First-principles data

r2SCAN meta-GGA gives tetragonal Ni3CoFe(100) (I4mm) (6.1 Å slab) a γ_surf of 2.52 J/m2.